Calculated properties

Hf2TiS3 in #190
functional: mBEEF
formation energy referenced to the P-6m2 phases of TiS and HfS: 6.810 meV atom⁻¹